Relaxed structures from a DFT study of interstitial O at the As core of the Frank partial of vacancy type in GaAs (F-43m)

They can include metastable forms and reference structures, such as a clean host or a free molecule. Learned potentials proposed many of the starting structures, and made any amorphous part.

The defect in the dipole's cell (As308Ga308O), relaxed in r2SCAN:
617
Lattice="21.3215 -21.2769 -1.8854 20.0624 21.2769 1.9412 0 0 16.0337" pbc="T T T"
Ga 26.301 -11.025 0.031
As 26.299 -8.569 0.032
Ga 28.543 -7.594 0.009
As 33.077 -7.406 0.036
As 28.511 -5.189 0.02
Ga 23.998 -4.542 0.038
Ga 30.555 -3.863 0.033
Ga 3.41 -2.978 0.039
As 24.077 -2.108 0.035
Ga 29.528 -1.689 0.036
Ga 19.488 -1.181 0.046
Ga 26.342 -1.224 0.02
As 3.602 -0.491 0.036
As 19.146 -18.346 0.094
Ga 21.539 -17.587 0.095
As 21.613 -15.122 0.075
Ga 23.97 -14.343 0.061
Ga 16.962 -14.112 0.081
As 23.988 -11.877 0.05
As 17.013 -11.648 0.075
Ga 19.357 -10.955 0.068
Ga 12.43 -10.407 0.071
As 19.382 -8.504 0.064
As 12.433 -7.948 0.07
Ga 21.702 -7.757 0.053
Ga 14.803 -7.403 0.062
Ga 7.907 -6.653 0.063
Ga 35.292 -6.235 0.054
As 21.7 -5.311 0.051
As 14.809 -4.97 0.059
Ga 17.153 -4.344 0.061
As 7.956 -4.178 0.072
As 35.298 -3.716 0.053
Ga 10.331 -3.634 0.1
Ga 37.664 -2.844 0.06
As 17.158 -1.919 0.059
As 37.737 -0.35 0.056
O 10.496 -1.723 0.202
Ga 8.909 -0.532 0.184
Ga 12.336 -1.065 0.256
As 12.387 1.347 0.863
Ga 9.472 7.666 1.827
As 14.112 7.71 1.925
As 9.533 10.113 1.889
As 16.328 11.049 1.949
Ga 11.697 11.392 1.919
Ga 29.69 -10.573 2.035
As 29.764 -8.116 2.04
Ga 25.154 -7.758 2.039
Ga 31.899 -6.745 2.046
As 25.148 -5.308 2.038
Ga 27.405 -4.375 2.024
As 31.889 -4.24 2.042
Ga 34.068 -2.918 2.05
As 20.637 -2.018 2.042
As 27.714 -1.945 2.025
Ga 22.951 -1.252 2.034
As 34.078 -0.3 2.043
Ga 4.909 0.282 2.011
Ga 31.877 0.989 2.031
As 22.95 1.175 2.035
As 16.082 1.306 1.99
Ga 25.265 1.947 2.026
Ga 18.398 2.083 2.016
As 5.049 2.801 2.009
As 32.169 3.466 2.023
Ga 34.557 4.021 2.027
As 25.29 4.351 2.019
As 18.508 4.511 2.032
Ga 27.642 4.909 2.019
Ga 20.806 5.292 2.016
As 7.383 6.245 1.956
As 34.667 6.504 2.017
As 27.728 7.341 2.007
As 20.843 7.733 1.99
Ga 30.109 7.841 2.012
Ga 23.162 8.471 1.996
Ga 16.361 8.609 1.963
As 30.13 10.295 2.006
As 23.201 10.916 1.985
Ga 25.546 11.595 1.994
Ga 18.635 11.876 1.965
As 25.596 14.045 1.99
As 18.663 14.331 1.958
Ga 21.007 15.103 1.971
As 21.088 17.564 1.966
As 22.727 -18.411 2.106
Ga 17.966 -17.498 2.096
As 25.148 -15.15 2.071
As 18.085 -15.021 2.083
Ga 20.446 -14.284 2.079
Ga 27.474 -14.255 2.056
As 20.495 -11.82 2.069
As 27.485 -11.757 2.05
As 13.553 -11.349 2.066
Ga 22.829 -11.047 2.057
Ga 15.906 -10.732 2.077
As 22.848 -8.588 2.052
As 15.921 -8.282 2.076
As 8.968 -7.614 2.076
Ga 18.265 -7.63 2.067
Ga 11.322 -7.047 2.092
As 18.275 -5.19 2.064
As 11.344 -4.589 2.144
Ga 20.588 -4.457 2.052
Ga 13.741 -4.219 2.13
As 4.515 -3.876 2.057
Ga 6.902 -3.256 2.105
Ga 16.021 -1.101 2.061
As 7.267 -0.785 2.087
Ga 38.995 0.453 2.051
Ga 7.43 3.663 2.112
As 13.674 -1.829 2.173
Ga 13.99 5.323 2.156
As 11.578 4.842 2.543
As 12.554 1.475 3.386
As 10.869 6.958 3.671
Ga 12.922 8.338 3.91
As 12.906 10.762 3.924
As 15.168 14.272 3.944
As 20.025 20.876 3.944
Ga 28.512 -7.556 4.035
As 33.083 -7.436 4.043
As 28.492 -5.162 4.041
Ga 24.001 -4.541 4.041
Ga 30.549 -3.859 4.044
As 35.296 -3.722 4.05
Ga 3.382 -2.973 4.046
As 24.078 -2.108 4.037
Ga 29.523 -1.686 4.021
Ga 19.514 -1.173 4.043
Ga 26.344 -1.227 4.035
As 3.563 -0.486 3.998
Ga 1.214 0.39 3.995
As 30.535 0.5 4.041
Ga 35.38 0.515 4.036
As 26.379 1.152 4.037
As 19.472 1.26 4.049
Ga 21.791 2.012 4.023
Ga 14.927 2.112 3.956
As 35.642 3.041 4.033
Ga 3.803 3.642 4
As 28.739 4.105 4.042
As 21.892 4.443 4.028
Ga 31.131 4.463 4.039
Ga 24.205 5.178 4.037
Ga 17.423 5.34 4.04
As 31.22 6.918 4.022
Ga 33.585 7.468 4.019
As 24.268 7.606 4
As 17.442 7.777 3.984
Ga 26.611 8.251 3.989
Ga 19.739 8.579 3.997
As 26.645 10.682 3.993
As 19.757 11.028 3.976
Ga 29.02 11.21 4.01
Ga 15.153 11.799 3.952
Ga 22.085 11.782 3.987
As 22.133 14.236 3.98
Ga 24.488 14.935 3.996
Ga 17.492 15.14 3.958
As 17.533 17.607 3.952
Ga 19.91 18.399 3.962
As 19.137 -18.347 4.104
Ga 21.528 -17.587 4.111
As 21.604 -15.122 4.089
Ga 23.959 -14.343 4.079
Ga 16.962 -14.121 4.086
As 23.974 -11.876 4.066
As 17.015 -11.657 4.077
Ga 19.358 -10.959 4.073
Ga 26.281 -11.022 4.054
Ga 12.449 -10.436 4.072
As 26.284 -8.563 4.05
As 19.384 -8.508 4.067
As 12.466 -7.992 4.068
Ga 21.704 -7.759 4.056
Ga 14.827 -7.42 4.108
Ga 7.874 -6.697 4.089
Ga 35.291 -6.246 4.058
As 21.703 -5.312 4.052
As 14.854 -4.99 4.145
Ga 17.182 -4.333 4.078
As 7.913 -4.236 4.116
Ga 37.66 -2.846 4.064
As 17.198 -1.905 4.056
As 37.735 -0.351 4.051
As 8.536 2.578 4.086
As 15.156 4.5 4.082
Ga 10.273 -3.705 4.22
Ga 12.637 -0.835 4.185
Ga 8.277 0.033 4.202
Ga 10.945 3.185 4.245
Ga 28.601 1.817 4.797
As 10.329 -1.293 4.908
Ga 9.572 7.351 5.807
As 9.612 9.903 5.835
As 7.369 6.153 5.908
As 14.008 7.552 5.932
Ga 11.695 11.346 5.928
As 27.503 -11.79 6.038
Ga 29.726 -10.643 5.958
As 29.781 -8.164 6.004
Ga 31.897 -6.749 6.036
Ga 27.395 -4.359 6.044
As 31.892 -4.239 6.045
As 20.643 -2.026 6.047
As 27.72 -1.933 6.044
Ga 22.95 -1.258 6.04
Ga 31.939 0.868 6.042
As 22.9 1.168 6.024
Ga 25.188 1.909 6.023
As 4.969 2.809 6.022
As 32.167 3.402 6.032
Ga 34.545 4.009 6.035
As 25.333 4.334 6.021
Ga 27.668 5.044 6.024
Ga 20.796 5.286 6.037
As 34.666 6.493 6.024
As 27.714 7.439 6.014
As 20.858 7.726 5.996
Ga 30.113 7.856 6.021
Ga 16.265 8.532 5.978
Ga 23.171 8.467 6.004
As 30.142 10.304 6.018
As 23.194 10.906 5.994
As 16.298 10.993 5.96
Ga 25.54 11.558 6.006
Ga 18.609 11.848 5.975
As 25.572 14.007 6.005
As 18.646 14.311 5.966
Ga 20.991 15.092 5.979
As 21.066 17.556 5.974
As 22.714 -18.41 6.123
Ga 17.965 -17.497 6.109
As 25.159 -15.144 6.08
As 18.08 -15.019 6.096
Ga 20.441 -14.283 6.093
Ga 27.516 -14.301 6.055
As 20.488 -11.817 6.082
As 13.557 -11.362 6.08
Ga 22.821 -11.043 6.071
Ga 15.915 -10.761 6.089
As 22.84 -8.582 6.066
As 15.944 -8.321 6.092
Ga 25.143 -7.746 6.052
As 8.989 -7.616 6.088
Ga 18.277 -7.637 6.075
Ga 11.373 -7.133 6.09
As 25.139 -5.296 6.051
As 18.295 -5.2 6.073
As 11.415 -4.707 6.12
Ga 20.601 -4.462 6.06
Ga 13.737 -4.024 6.123
As 4.485 -3.867 6.062
Ga 6.855 -3.198 6.103
Ga 34.086 -2.935 6.056
Ga 16.165 -1.031 6.086
As 6.937 -0.662 6.131
As 34.144 -0.329 6.053
Ga 4.688 0.32 6.053
Ga 38.984 0.45 6.057
As 15.969 1.374 6.085
Ga 18.319 2.107 6.052
Ga 7.38 3.594 6.059
As 18.493 4.531 6.063
Ga 13.891 5.105 6.062
As 13.822 -1.566 6.185
As 12.112 3.451 6.34
Ga 28.595 1.817 7.271
As 10.371 -1.247 7.46
As 10.734 6.854 7.844
Ga 12.837 8.224 7.929
As 12.886 10.687 7.93
Ga 26.294 -11.02 8.04
As 26.293 -8.564 8.045
Ga 28.537 -7.589 8.016
As 33.079 -7.423 8.043
As 28.505 -5.184 8.033
Ga 30.551 -3.861 8.047
Ga 10.298 -3.681 8.046
Ga 26.332 -1.221 8.039
Ga 1.165 0.393 8.036
As 30.529 0.501 8.038
As 26.367 1.157 8.023
As 19.529 1.26 8.022
Ga 21.829 2.014 8.036
As 35.641 3.041 8.044
Ga 3.788 3.655 8.023
As 28.734 4.107 8.013
As 21.917 4.446 8.03
Ga 31.128 4.46 8.021
Ga 24.222 5.182 8.01
As 31.221 6.913 8.023
Ga 33.586 7.46 8.027
As 24.273 7.609 8.012
As 17.454 7.785 7.977
Ga 26.615 8.252 8.036
Ga 19.749 8.583 7.989
As 26.649 10.682 8.02
As 19.76 11.03 7.981
Ga 29.024 11.211 8.025
Ga 15.125 11.773 7.954
Ga 22.085 11.784 7.994
As 22.125 14.238 7.988
As 15.157 14.257 7.951
Ga 24.476 14.94 8
Ga 17.48 15.133 7.965
As 17.521 17.603 7.959
Ga 19.896 18.401 7.971
As 20.017 20.878 7.951
As 19.14 -18.346 8.119
Ga 21.53 -17.586 8.126
As 21.608 -15.121 8.098
Ga 23.965 -14.342 8.087
Ga 16.964 -14.117 8.103
As 23.983 -11.874 8.071
As 17.016 -11.655 8.1
Ga 19.357 -10.953 8.089
Ga 12.45 -10.457 8.092
As 19.382 -8.501 8.087
As 12.474 -8.018 8.095
Ga 21.701 -7.753 8.073
Ga 14.827 -7.413 8.08
Ga 7.879 -6.666 8.083
Ga 35.29 -6.243 8.067
As 21.698 -5.305 8.072
As 14.86 -4.979 8.082
Ga 23.995 -4.535 8.058
Ga 17.194 -4.333 8.077
As 7.926 -4.197 8.088
As 35.297 -3.721 8.068
Ga 3.362 -2.967 8.061
Ga 37.662 -2.845 8.078
As 24.065 -2.101 8.056
As 17.253 -1.911 8.082
Ga 29.523 -1.688 8.051
Ga 19.554 -1.173 8.067
As 3.479 -0.48 8.061
As 37.745 -0.351 8.077
Ga 8.317 0.145 8.051
Ga 35.387 0.514 8.068
As 8.606 2.795 8.068
As 15.096 4.526 8.103
Ga 17.374 5.354 8.07
Ga 12.676 -0.623 8.197
Ga 14.895 2.12 8.217
Ga 10.742 4.316 8.169
As 12.561 1.729 8.95
Ga 9.497 7.584 9.795
As 14.108 7.684 9.928
As 9.551 10.048 9.886
Ga 11.694 11.369 9.918
Ga 27.479 -14.249 10.034
As 27.487 -11.753 10.048
Ga 29.694 -10.577 10.01
As 29.766 -8.12 10.037
Ga 31.9 -6.748 10.049
Ga 27.402 -4.372 10.039
As 27.708 -1.941 10.043
Ga 4.782 0.306 10.036
Ga 31.878 0.987 10.048
Ga 25.265 1.946 10.043
As 4.996 2.811 10.03
As 32.169 3.465 10.041
Ga 34.558 4.02 10.047
As 25.289 4.351 10.039
As 18.539 4.53 10.043
Ga 27.64 4.906 10.038
Ga 20.825 5.304 10.031
As 7.387 6.193 9.957
As 34.667 6.502 10.04
As 27.728 7.337 10.025
As 20.854 7.742 10.004
Ga 30.11 7.834 10.03
Ga 23.168 8.473 10.012
Ga 16.354 8.604 9.972
As 30.138 10.284 10.026
As 23.198 10.914 10.001
As 16.322 11.043 9.963
Ga 25.539 11.586 10.011
Ga 18.629 11.873 9.981
As 25.576 14.031 10.006
As 18.652 14.326 9.974
Ga 20.992 15.101 9.989
As 21.056 17.559 9.983
As 22.739 -18.411 10.135
Ga 17.966 -17.498 10.12
As 25.155 -15.151 10.094
As 18.085 -15.021 10.107
Ga 20.446 -14.282 10.103
As 20.494 -11.818 10.091
As 13.556 -11.353 10.105
Ga 22.828 -11.044 10.077
Ga 15.907 -10.731 10.099
As 22.846 -8.584 10.073
As 15.926 -8.281 10.102
Ga 25.152 -7.755 10.055
As 8.982 -7.61 10.079
Ga 18.267 -7.623 10.092
Ga 11.349 -7.056 10.065
As 25.144 -5.304 10.057
As 18.28 -5.182 10.095
As 11.369 -4.621 10.067
Ga 20.591 -4.451 10.079
As 31.891 -4.242 10.052
Ga 13.74 -4.13 10.079
As 4.511 -3.853 10.057
Ga 6.89 -3.168 10.075
Ga 34.07 -2.919 10.064
As 20.638 -2.012 10.091
As 13.788 -1.733 10.098
Ga 22.95 -1.248 10.07
Ga 16.118 -1.084 10.082
As 7.067 -0.647 10.074
As 34.082 -0.3 10.061
Ga 38.996 0.451 10.088
As 22.95 1.179 10.05
As 16.238 1.32 10.072
Ga 18.497 2.101 10.054
Ga 7.41 3.601 10.056
Ga 13.999 5.292 10.127
As 11.589 4.76 10.552
As 10.322 -1.279 11.273
As 12.746 1.507 11.454
As 10.881 6.914 11.674
Ga 12.913 8.332 11.899
As 12.903 10.759 11.929
Ga 28.517 -7.559 12.039
Ga 10.255 -3.573 12.023
Ga 29.525 -1.687 12.034
Ga 12.549 -0.837 12.035
Ga 15.026 2.15 11.995
Ga 3.818 3.638 12.032
Ga 17.446 5.368 12.041
As 31.221 6.917 12.041
Ga 33.586 7.466 12.047
As 24.27 7.608 12.018
As 17.458 7.8 11.994
Ga 26.613 8.253 12.006
Ga 19.752 8.594 12.008
As 26.647 10.683 12.008
As 19.764 11.041 11.992
Ga 29.022 11.217 12.022
Ga 15.151 11.798 11.964
Ga 22.09 11.793 12.002
As 22.134 14.247 11.995
As 15.167 14.272 11.96
Ga 24.486 14.954 12.008
Ga 17.49 15.141 11.977
As 17.529 17.608 11.972
Ga 19.903 18.403 11.989
As 20.025 20.88 12
As 19.146 -18.345 12.127
Ga 21.541 -17.589 12.132
As 21.611 -15.124 12.109
Ga 23.967 -14.342 12.095
Ga 16.961 -14.117 12.107
As 23.98 -11.875 12.083
As 17.013 -11.652 12.1
Ga 19.357 -10.955 12.094
Ga 26.288 -11.022 12.059
Ga 12.441 -10.403 12.099
As 26.289 -8.564 12.062
As 19.383 -8.504 12.091
As 12.447 -7.951 12.094
Ga 21.704 -7.755 12.079
Ga 14.809 -7.387 12.111
As 33.083 -7.424 12.053
Ga 7.873 -6.675 12.075
Ga 35.293 -6.239 12.072
As 21.701 -5.309 12.078
As 28.496 -5.164 12.051
As 14.824 -4.953 12.119
Ga 24.001 -4.541 12.065
Ga 17.163 -4.324 12.102
As 7.917 -4.221 12.068
Ga 30.552 -3.86 12.055
As 35.297 -3.718 12.068
Ga 3.4 -2.961 12.064
Ga 37.663 -2.843 12.086
As 24.077 -2.107 12.068
As 17.163 -1.9 12.132
Ga 19.49 -1.171 12.097
Ga 26.344 -1.227 12.061
As 3.61 -0.478 12.093
As 37.736 -0.349 12.082
Ga 8.411 -0.001 12.105
Ga 1.248 0.389 12.061
As 30.533 0.5 12.058
Ga 35.38 0.516 12.06
As 26.376 1.152 12.058
As 19.517 1.261 12.094
Ga 21.823 2.013 12.06
As 8.604 2.571 12.06
As 35.641 3.043 12.056
As 28.737 4.105 12.061
As 21.894 4.446 12.051
As 15.191 4.543 12.079
Ga 31.13 4.463 12.058
Ga 24.206 5.181 12.059
Ga 11.047 3.13 12.293
Ga 28.599 1.818 12.815
Ga 9.576 7.411 13.766
As 9.603 9.948 13.832
As 7.378 6.217 13.9
As 14.037 7.651 13.94
Ga 11.699 11.363 13.93
Ga 29.726 -10.622 13.97
As 29.781 -8.149 14.018
As 5.072 2.798 14.036
Ga 7.459 3.68 13.955
As 25.333 4.334 14.043
Ga 27.668 5.047 14.043
Ga 13.938 5.237 14.029
As 27.714 7.442 14.032
As 20.854 7.725 14.013
Ga 30.113 7.863 14.038
Ga 23.168 8.467 14.021
Ga 16.299 8.573 13.988
As 30.14 10.313 14.032
As 23.194 10.907 14.009
As 16.313 11.026 13.977
Ga 25.539 11.563 14.017
Ga 18.623 11.867 13.992
As 25.574 14.012 14.009
As 18.656 14.325 13.985
Ga 21.002 15.103 13.998
As 21.081 17.565 13.992
As 22.757 -18.41 14.136
Ga 17.965 -17.496 14.124
As 25.176 -15.155 14.093
As 18.082 -15.017 14.113
Ga 20.443 -14.281 14.108
Ga 27.518 -14.281 14.064
As 20.493 -11.817 14.098
As 27.507 -11.777 14.053
As 13.547 -11.338 14.104
Ga 22.826 -11.042 14.087
Ga 15.905 -10.742 14.103
As 22.846 -8.583 14.082
As 15.925 -8.299 14.102
Ga 25.151 -7.752 14.068
As 8.975 -7.599 14.087
Ga 18.265 -7.635 14.095
Ga 11.33 -7.013 14.091
Ga 31.9 -6.745 14.053
As 25.146 -5.302 14.069
As 18.275 -5.199 14.096
As 11.325 -4.555 14.067
Ga 20.586 -4.465 14.083
Ga 27.403 -4.367 14.061
As 31.892 -4.237 14.06
Ga 13.683 -4.037 14.101
As 4.522 -3.869 14.068
Ga 6.907 -3.223 14.07
Ga 34.086 -2.934 14.073
As 20.629 -2.03 14.085
As 27.729 -1.939 14.06
Ga 22.942 -1.26 14.07
Ga 15.978 -1.055 14.13
As 34.139 -0.329 14.07
Ga 4.938 0.275 14.111
Ga 38.996 0.453 14.088
Ga 31.936 0.869 14.059
As 22.91 1.166 14.063
As 15.984 1.357 14.094
Ga 25.196 1.908 14.053
Ga 18.341 2.101 14.083
As 32.166 3.403 14.05
Ga 34.543 4.012 14.057
As 18.475 4.529 14.081
Ga 20.785 5.283 14.057
As 34.665 6.496 14.051
As 13.573 -1.593 14.168
As 7.275 -0.758 14.187
As 12.169 3.657 14.379
Ga 28.6 1.819 15.29
As 10.206 1.452 15.626
As 10.734 7.145 15.86
Ga 12.901 8.334 15.95
Ga 1.242 0.393 16.05
As 26.377 1.154 16.047
Ga 3.845 3.638 16.019
As 28.736 4.111 16.029
Ga 31.129 4.465 16.038
Ga 24.214 5.181 16.029
As 31.219 6.92 16.039
Ga 33.581 7.477 16.048
As 24.269 7.609 16.03
As 17.442 7.773 15.995
Ga 19.741 8.575 16.007
As 26.647 10.688 16.034
As 12.9 10.764 15.952
As 19.759 11.026 15.998
Ga 29.022 11.225 16.036
Ga 15.147 11.808 15.974
Ga 22.087 11.784 16.011
As 22.137 14.239 16.004
As 15.166 14.283 15.97
Ga 24.492 14.942 16.012
Ga 17.493 15.146 15.985
As 17.535 17.613 15.979
Ga 19.916 18.403 15.993
As 20.037 20.88 15.992
As 30.53 0.501 16.056
Ga 35.381 0.515 16.083
As 19.51 1.25 16.057
Ga 21.819 2.009 16.067
Ga 14.813 2.17 16.095
As 35.642 3.041 16.06
As 8.783 3.371 16.087
As 21.905 4.441 16.051
As 15.028 4.566 16.125
Ga 10.861 4.761 16.127
Ga 17.352 5.332 16.095
Ga 26.613 8.257 16.053
